K1 O6 Sc1 Sn2 (P4/mmm, no. 123); HSE06; calculated smallest direct gap 3.437 eV
C1 Ge1 Li4 O6 (C2, no. 5); mBJ; calculated smallest direct gap 6.860 eV
AlIn4GaTe3Se3, sheet, -1.5% biaxial strain in its plane; r²SCAN; calculated smallest direct gap 2.319 eV
Ga1 S1 Se1 Tl1 (P6̄m2, no. 187); HSE06; calculated smallest direct gap 0.851 eV
As1 I1 Pb1 Sr1 (Pmm2, no. 25), under 1.5 GPa; HSE06; calculated smallest direct gap 1.643 eV
Ba1 O6 Pb1 Sr1 Zr1 (Pmm2, no. 25), constrained to the BaSrTiPbO₆ lattice; PBE; calculated smallest direct gap 2.519 eV
NaCsGeCl6 (F-43m), -0.8% biaxial strain in the (110) plane; PBE; calculated smallest direct gap 1.564 eV
Cd1 O8 Sc4 Zn1 (F4̄3m, no. 216); vdW-DF2; calculated smallest direct gap 3.047 eV
CdI2-type hafnium(IV) sulfide; GW (G₀W₀@PBE); calculated smallest direct gap 2.759 eV
Hf1 O8 Ti3 (Cmmm, no. 65); GW (G₀W₀@PBE); calculated smallest direct gap 3.594 eV
Au4 Br1 N1 (P4̄3m, no. 215); r²SCAN+rVV10; calculated smallest direct gap 1.248 eV
In1 N8 Sc5 Y2 (Cmmm, no. 65), strained +2.25% in shear between [010] and [001]; HSE06; calculated smallest direct gap 1.451 eV